According to DFT-r2SCAN, an O atom (bonded to 1 Ga and 3 Zn; 2.82 Å from the defect) (the lower in shift of 2 such) at an O vacancy (charge 0; the missing O was bonded to 4 Zn; nearest metals Zn at 1.5 Å, Zn at 1.6 Å, Zn at 1.9 Å, Zn at 2.2 Å and Zn at 3.1 Å) in a-Ga-Zn-O (cation ratio Ga:Zn = 1:2) (remark: not checked against measurements; a learned potential made the glass; with the core hole its sign may differ) has an initial-state ΔBE(O 1s) vs. the O mean in the defect-free film of 0.06 eV and an O 1s binding energy shift without final-state effects, relative to the same atom in the absence of the defect of 0.08 eV.

According to DFT-r2SCAN, an O atom (bonded to 4 In; to 3 In without the defect; 2.63 Å from the defect) at an O vacancy with one H 2.0 Å away (charge -1; as H on metal; the missing O was bonded to 3 In; the metals nearest to the vacant site are In at 1.7 Å, In at 1.7 Å, In at 2.2 Å, Ga at 3.6 Å and Ga at 3.6 Å) in amorphous In-Ga-Zn-O (In:Ga:Zn = 3:1:2) (remark: not checked against measurements; a learned potential made the glass; metals trap two of the electrons, and in HSE06 such forms are almost never as stable as charge +1; without the cell's charged background, about 0.2 eV higher per unit of positive charge; with the core hole its sign may differ) has an initial-state ΔBE(O 1s) vs. the O mean in the defect-free film of 0.18 eV and an O 1s binding energy shift without final-state effects, relative to the same atom in the absence of the defect of 0.16 eV.

At the DFT-r2SCAN level, an O atom (bonded to 3 Ga; 2.75 Å from the defect) (the higher in shift of 2 such) at an O vacancy with one H 3.2 Å away (charge -1; as H on metal; the missing O was bonded to 3 Ga; the metals nearest to the vacant site are Ga at 1.6 Å, In at 1.8 Å, Ga at 2.1 Å, Ga at 3.1 Å and Ga at 3.4 Å) in a-In-Ga-O (cation ratio In:Ga = 1:5) (remark: not checked against measurements; a learned potential made the glass; metals trap two of the electrons, and in HSE06 such forms are almost never as stable as charge +1; without the cell's charged background, about 0.2 eV higher per unit of positive charge; with the core hole its sign may differ) shows an initial-state ΔBE(O 1s) vs. the O mean in the defect-free film of 0.11 eV and an O 1s binding energy shift without final-state effects, relative to the same atom in the absence of the defect of 0.27 eV.

At the DFT-r2SCAN level, an O atom (bonded to 4 In; 3.43 Å from the defect) at an O vacancy holding two H (charge 0; as two H on metals; the missing O was bonded to 2 In and 2 Zn; nearest metals Zn at 1.9 Å, In at 2.4 Å, Zn at 2.6 Å, In at 2.8 Å and Zn at 3.0 Å) in a-In-Zn-O (cation ratio In:Zn = 1:2) (remark: not checked against measurements; a learned potential made the glass; with the core hole its sign may differ) shows an initial-state ΔBE(O 1s) vs. the O mean in the defect-free film of -0.07 eV and an O 1s binding energy shift without final-state effects, relative to the same atom in the absence of the defect of 0.02 eV.

At the DFT-r2SCAN level, an O atom (bonded to 1 In and 3 Zn; 3.01 Å from the defect) at interstitial H (charge -1; as H on metal; nearest metals Zn at 1.6 Å, Zn at 1.7 Å, In at 2.9 Å, In at 2.9 Å and Zn at 3.0 Å) in amorphous In-Ga-Zn-O (In:Ga:Zn = 1:1:4) (remark: not checked against measurements; a learned potential made the glass; usually not the lowest form at this charge; without the cell's charged background, about 0.2 eV higher per unit of positive charge; with the core hole its sign may differ) shows an initial-state ΔBE(O 1s) vs. the O mean in the defect-free film of 0.33 eV and an O 1s binding energy shift without final-state effects, relative to the same atom in the absence of the defect of 0.04 eV.

At the DFT-r2SCAN level, an O atom (bonded to 2 In and 2 Zn; 3.80 Å from the defect) at interstitial H (charge -1; as a hydroxyl; nearest metals Zn at 2.1 Å, Zn at 2.4 Å, In at 2.7 Å, In at 2.8 Å and In at 2.9 Å) in a-In-Zn-O (cation ratio In:Zn = 2:1) (remark: not checked against measurements; a learned potential made the glass; it may ionize in a larger cell; metals trap two of the electrons, and in HSE06 such forms are almost never as stable as charge +1; without the cell's charged background, about 0.2 eV higher per unit of positive charge; with the core hole its sign may differ) shows an initial-state ΔBE(O 1s) vs. the O mean in the defect-free film of -0.09 eV and an O 1s binding energy shift without final-state effects, relative to the same atom in the absence of the defect of 0.07 eV.

According to DFT-r2SCAN, an O atom (bonded to 3 In; 2.85 Å from the defect) at an O vacancy holding one H (charge -1; as H on metal; the missing O was bonded to 3 In and 1 Ga; nearest metals Ga at 1.8 Å, In at 2.2 Å, In at 2.4 Å, In at 2.5 Å and Ga at 3.4 Å) in amorphous In-Ga-Zn-O (In:Ga:Zn = 2:1:2) (remark: not checked against measurements; a learned potential made the glass; it may ionize in a larger cell; metals trap two of the electrons, and in HSE06 such forms are almost never as stable as charge +1; without the cell's charged background, about 0.2 eV higher per unit of positive charge; with the core hole its sign may differ) has an initial-state ΔBE(O 1s) vs. the O mean in the defect-free film of -0.82 eV and an O 1s binding energy shift without final-state effects, relative to the same atom in the absence of the defect of -0.07 eV.

According to DFT-r2SCAN, an O atom (neighbours In at 2.02 Å (which has 5 O), In at 2.08 Å (6 O), In at 2.09 Å (5 O)) in a-In-Ga-O (cation ratio In:Ga = 1:1) (defect-free, quenched sample 6) (remark: not checked against measurements; a learned potential made the glass) has an initial-state ΔBE(O 1s) vs. the O mean in the defect-free film of 0.18 eV.

At the DFT-r2SCAN level, an O atom (bonded to 2 Ga and 1 Zn; 3.05 Å from the defect) at interstitial H (charge +1; as a hydroxyl; nearest metals Ga at 2.4 Å, Ga at 2.5 Å, Ga at 2.5 Å, Zn at 2.6 Å and In at 3.1 Å) in amorphous In-Ga-Zn oxide (In:Ga:Zn = 1:3:2) (remark: not checked against measurements; a learned potential made the glass; without the cell's charged background, about 0.2 eV higher per unit of positive charge; with the core hole its sign may differ) shows an initial-state ΔBE(O 1s) vs. the O mean in the defect-free film of 0.20 eV and an O 1s binding energy shift without final-state effects, relative to the same atom in the absence of the defect of 0.22 eV.

According to DFT-r2SCAN, an O atom (bonded to 1 In and 3 Zn; 2.80 Å from the defect) at interstitial H (charge +1; as a hydroxyl; nearest metals Zn at 2.3 Å, Zn at 2.4 Å, In at 2.7 Å, Zn at 2.9 Å and Zn at 3.2 Å) in a-In-Zn-O (cation ratio In:Zn = 1:3) (remark: not checked against measurements; a learned potential made the glass; includes a lasting rearrangement of the glass; without the cell's charged background, about 0.2 eV higher per unit of positive charge; with the core hole its sign may differ) has an initial-state ΔBE(O 1s) vs. the O mean in the defect-free film of -0.37 eV and an O 1s binding energy shift without final-state effects, relative to the same atom in the absence of the defect of 0.02 eV.

According to DFT-r2SCAN, an O atom (bonded to 2 Ga and 1 Zn; 3.18 Å from the defect) at an O vacancy (charge 0; the missing O was bonded to 2 Ga and 1 Zn; nearest metals Zn at 1.6 Å, Ga at 1.7 Å, Ga at 1.7 Å, Ga at 3.2 Å and Ga at 3.7 Å) in a-Ga-Zn-O (cation ratio Ga:Zn = 5:1) (remark: not checked against measurements; a learned potential made the glass; with the core hole its sign may differ) has an initial-state ΔBE(O 1s) vs. the O mean in the defect-free film of 0.01 eV and an O 1s binding energy shift without final-state effects, relative to the same atom in the absence of the defect of -0.03 eV.

At the DFT-r2SCAN level, an O atom (bonded to 1 In and 3 Zn; 3.70 Å from the defect) at interstitial H (charge -1; as H on metal; nearest metals Zn at 1.7 Å, Zn at 1.8 Å, Zn at 2.9 Å, Zn at 2.9 Å and In at 3.1 Å) in amorphous In-Ga-Zn-O (In:Ga:Zn = 5:1:6) (remark: not checked against measurements; a learned potential made the glass; usually not the lowest form at this charge; without the cell's charged background, about 0.2 eV higher per unit of positive charge; with the core hole its sign may differ) shows an initial-state ΔBE(O 1s) vs. the O mean in the defect-free film of -0.27 eV and an O 1s binding energy shift without final-state effects, relative to the same atom in the absence of the defect of -0.08 eV.

At the DFT-r2SCAN level, an O vacancy holding one H (charge +1) in amorphous In-Ga-Zn-O (In:Ga:Zn = 2:1:3) (remark: not checked against measurements; a learned potential made the glass; without the cell's charged background, about 0.2 eV higher per unit of positive charge; with the core hole its sign may differ; some sites include a lasting rearrangement of the glass) shows an O 1s core-level shift ΔEB in the initial-state approximation, averaged over all O within 4 Å of the defect and referenced to those atoms without the defect (mean value for 21 sites) of 0.12 eV, a lowest of 21 per-site averages of the initial-state O 1s XPS binding energy shift for oxygen within 4 Å of the defect, with respect to the same atoms in its absence of -0.03 eV and an O 1s core-level shift ΔEB in the initial-state approximation, averaged over all O within 4 Å of the defect and referenced to those atoms without the defect (highest value among 21 sites) of 0.24 eV.

At the DFT-r2SCAN level, an O atom (bonded to 1 In and 2 Ga; 3.23 Å from the defect) at interstitial H (charge -1; as H on metal; nearest metals Ga at 1.7 Å, In at 1.9 Å, In at 2.4 Å, Ga at 2.9 Å and Ga at 3.4 Å) in amorphous In-Ga oxide (In:Ga = 1:2) (remark: not checked against measurements; a learned potential made the glass; usually not the lowest form at this charge; without the cell's charged background, about 0.2 eV higher per unit of positive charge; with the core hole its sign may differ) shows an initial-state ΔBE(O 1s) vs. the O mean in the defect-free film of -0.03 eV and an O 1s binding energy shift without final-state effects, relative to the same atom in the absence of the defect of -0.04 eV.

According to DFT-r2SCAN, an O atom (bonded to 1 Ga and 3 Zn; to 1 Ga and 2 Zn without the defect; 3.69 Å from the defect) at an O vacancy (charge 0; the missing O was bonded to 1 Ga and 3 Zn; nearest metals Ga at 1.4 Å, Zn at 1.7 Å, Zn at 2.0 Å, Zn at 2.3 Å and Zn at 3.4 Å) in a-Ga-Zn-O (cation ratio Ga:Zn = 1:5) (remark: not checked against measurements; a learned potential made the glass; with the core hole its sign may differ) has an initial-state ΔBE(O 1s) vs. the O mean in the defect-free film of -0.01 eV and an O 1s binding energy shift without final-state effects, relative to the same atom in the absence of the defect of 0.21 eV.

At the DFT-r2SCAN level, an O atom (bonded to 2 In and 1 Ga; 2.79 Å from the defect) at an O vacancy holding one H (charge +1; as H on metal; the missing O was bonded to 1 In and 2 Ga; nearest metals Ga at 1.7 Å, Ga at 2.1 Å, In at 2.5 Å, Ga at 3.0 Å and Zn at 3.6 Å) in amorphous In-Ga-Zn-O (In:Ga:Zn = 3:2:1) (remark: not checked against measurements; a learned potential made the glass; without the cell's charged background, about 0.2 eV higher per unit of positive charge; with the core hole its sign may differ) shows an initial-state ΔBE(O 1s) vs. the O mean in the defect-free film of -0.06 eV and an O 1s binding energy shift without final-state effects, relative to the same atom in the absence of the defect of -0.15 eV.